First-principles data

[RPBE//r2SCAN+rVV10] hydroxylated α-quartz SiO2(0001) with 9.7 geminal silanols per nm², etch step (*O)2Si(OH)2 + COF2(g) → (*O)2SiF(OH) + COF(OH)(g) (COF2 replacing OH), 1.44 nm² cell (remark: r2SCAN+rVV10 missed its lab check on barriers): activation barrier (from the adsorbed state) = 1.35 eV, transition-state energy (relative to the separated reactants) = 1.48 eV, reverse barrier (from the adsorbed products) = 2.31 eV, overall barrier (largest rise from any state to a later one, desorption included) = 1.48 eV
[optB88-vdW//r2SCAN+rVV10] Si(110) slab with one H adsorbed on each Si atom of the top layer, reaction Si-H* + MoO2Cl2 → Si-MoO2Cl* + HCl, 1.25 nm² cell (remark: r2SCAN+rVV10 missed its lab check on barriers; a higher saddle may lie on the way; a spin crossing wasn't calculated; from a constrained structure, not a true saddle): activation barrier (from the adsorbed state) = 0.99 eV, transition-state energy (relative to the separated reactants) = 0.54 eV